| formula | symmetry | method | result |
|---|---|---|---|
| orthorhombic SrMgZn2F8 | Cmmm, #65 | r²SCAN+D3(BJ) | CBM effective mass 0.53 m_0 |
| triclinic ZnInGa3 | P1, #1 | DFT-r2SCAN | density of states within about 0.4 eV of the Fermi energy 0.330 states/eV per atom |